bare Mo(110), surface Mo atom (bonded to 10 Mo, and to Cl of the adsorbate; level with the adsorbate-free surface's top heavy atom; one of 4 alike) beside reacted AlCl3 (split into AlCl (on Mo) and 2 × Cl (on Mo)), coverage 0.89 per nm² | r2SCAN on r2SCAN+rVV10 geometries (remark: other products may be lower) | ground-state partial charge on Mo from Bader analysis 0.14 e | final-state partial charge on Mo from Bader analysis, including the charge of the core hole -0.29 e | range of initial-state Mo 3d5/2 core-level shifts among like atoms (max − min) 0.08 eV
Cl substituting for Si at the coincidence interface of B20 CoSi(001) with N-terminated TiN(111), most stable site, one solute atom per 1.15 nm², matched at 6:15 surface cells, rotated by 0°, TiN strained by 1.5% and -2.4% | r2SCAN (remark: an idealized interface, with no sites tried inside the TiN; the host has moments that may be an artifact; the interface was relaxed in a higher electronic state) | d<sub>min</sub>(Cl-Co) at the Cl solute 2.24 Å | d<sub>min</sub>(Cl-N) at the Cl solute 2.49 Å | d<sub>min</sub>(Cl-Si) at the Cl solute 2.71 Å | d<sub>min</sub>(Cl-Ti) at the Cl solute 2.94 Å | Bader charge of solute Cl -0.54 e | volume of the Voronoi polyhedron around the Cl solute 12.2 Å3
Me-amd* + BH* formation from BHN(C(CH<sub>3</sub>)(NCH<sub>3</sub>))(CH<sub>3</sub>)* on a (111)-oriented Cu surface, Me-amd: N,N'-dimethylacetamidinate | rev-vdW-DF2 | length of the breaking B-N bond in the transition state 2.44 Å | abs(ν<sub>imag</sub>) at the TS, rigid slab 51 cm-1 | Bader charge on the adsorbate in the transition state (net) -0.41 e | ZPE correction to the forward barrier -0.08 eV
aqueous conversion of [Cd(HO2)3(H2O)2]⁻ (trigonal bipyramidal, singlet, ligand bound by 3 O, protonated at O ×3) to [Cd(HO2)2(H2O2)(OH)(H2O)2]⁻ (octahedral, singlet, ligand bound by 2 O and 1 OH, protonated at O ×3 and coordinated O), balanced by liquid water; ligand, in any protonation state: peroxide | ωB97M-V/SMD//B3LYP-D4 with 12 explicit outer waters and a learned potential's vibrations (remark: not checked against measurements; unsure by about 10 kJ/mol) | Gibbs energy change under standard-state conditions at 25 °C 6.0 kJ mol⁻¹